DFT results

With rev-vdW-DF2, we obtain for Cu₃RbSSe in P3m1 a computed E_gap of 1.38 eV. Calculations on 15R-CSi in R3m (-0.8% biaxial strain in the (11-20) plane) with non-SCC DFTB (tight binding) yield an energy difference ΔE with respect to the unstrained lattice of 2.223 meV atom⁻¹ and an average of the two in-plane principal stresses (tension taken as positive) of -4.328 GPa. Calculations on Cs₂F₆NaZn in Fm-3m (at 8 GPa) with GGA-PBEsol (remark: doubtful: the average over energy may be far from the value at the Fermi level itself, and can even change the other way) yield a N(E) within ~0.2 eV of E_F of 1.070 states/eV per atom. With LDA, we obtain for ordered Fe₃Sn₀.₅Ge₀.₅ in P4/mmm a heat of formation of -0.01 eV/atom.